We ran RPBE//r2SCAN+rVV10 on the reaction I* + H* → HI(g) (recombinative desorption) at the two atoms of one dimer (Ge-I and Ge-H) on otherwise H-passivated Ge(001)-2×1 surface (2.56 nm² simulation cell) (remark: r2SCAN+rVV10 missed its lab check on barriers; no saddle was found) and found that its activation energy Ea is 1.67 eV.